DFT results

Q: What does HSE06 give for Si on C's site near the interface of nitrided SiO2 on the polar faces of 4H-SiC (0.4 Å into the 4H-SiC from interface 2, the C face, (000-1), of 4H-SiC against nitrided SiO2, at a site bonded to 1 O + 3 Si) (remark: one site in one model; this method missed its lab check)?
A: The ε(+1/0) − E_VBM, 4H-SiC is 0.12 eV, the E_CBM − ε(+1/0) in 4H-SiC is 3.01 eV, the (+1/0) charge transition level above the a-SiO2 VBM is 2.40 eV and the (+1/0) charge transition level below the CBM of amorphous SiO2 is 5.08 eV.